r2SCAN+rVV10 predicts that a SiC(110) [F$\bar{4}$3m]/Ag$_{3}$PO$_{4}$(110) junction has a work of separation of 2.46 J/m², a shortest distance across of 1.70 Å and an interface dipole of 1.07 eV. r2SCAN+rVV10 with HSE06 band edges gives P63/mmc WS2(0001) on P-3m1 SnSe2(0001) a valence offset (film less substrate) of 0.58 eV and a conduction offset (film less substrate) of 0.82 eV. r2SCAN+rVV10 gives a Sb(0001)/BaTiF$_{6}$(11$\bar{2}$0) junction a shortest distance across of 3.06 Å and an interface dipole of -0.65 eV. r2SCAN+rVV10 predicts that a PrN(100)/CaTe(100) junction has a work of separation of 0.53 J/m², a shortest distance across of 2.32 Å and an interface dipole of -0.69 eV.